DFT results

rhombohedral GaAlSb2 (gallium aluminum antimonide) in R3m, No. 160 / r2SCAN / cell volume per atom 29 Å^3/atom
(20-1)-oriented monoclinic Sb4As2Se3 surface in C2/m, No. 12 / r²SCAN+rVV10 / γ_surf 0.3 J m⁻²
tetragonal Li2ScInO4 (lithium scandium indium oxide) in I-4m2, No. 119, point defect H_i / r2SCAN / change in cell volume induced by one extra hydrogen atom 11.6 Å³ / change in total magnetization of the cell upon insertion of one H atom 0.00 μ_B
r-boron nitride in R3m, No. 160 / r2SCAN / net spin moment 0.0 μB per atom